First-principles data

HSE06+D3 gives a sheet of InAlS3 (space group C2/m) (1 layer) a cleavage energy of 0.2 J/m². r²SCAN+D3(BJ) gives a nanosheet of NbMo2SSe5 (space group Cm) (2 monolayers) a cleavage energy of 0.5 J/m². HSE06+D3 gives a nanosheet of Sb2S3 (space group P-1) (1-layer slab) a cleavage energy of 0.2 J/m². r²SCAN+D3(BJ) predicts that a nanosheet of Hf2PtS3Se3 (space group Cm) (1-layer slab) has a cleavage energy of 0.4 J/m². r²SCAN+D3(BJ) gives a nanosheet of InSbTe3 (space group Pnma) (4 monolayers) a cleavage energy of 0.2 J/m². rVV10 gives a nanosheet of GeSe (space group R-3m) (1-layer slab) a cleavage energy of 0.5 J/m². HSE06+D3 predicts that a sheet of P2S3 (space group Pmn21) (2 layers) has a cleavage energy of 0.2 J/m². MACE-MPA-0+D3(BJ) (machine-learned potential) gives a nanosheet of lithium zinc chloride LiZnCl3 (space group C2/m) (1-layer slab) a cleavage energy of 0.2 J/m². rVV10 predicts that a nanosheet of CaOCl (space group C2/m) (3 monolayers) has a cleavage energy of 0.3 J/m². rVV10 gives a nanosheet of MnSbTe (space group P3m1) (2 monolayers) a cleavage energy of 0.8 J/m². rev-vdW-DF2 predicts that a nanosheet of PtSSe (space group P-3m1) (4 monolayers) has a cleavage energy of 0.5 J/m². rVV10 gives a nanosheet of MgV2O2F8 (space group C2/m) (1-layer slab) a cleavage energy of 0.2 J/m².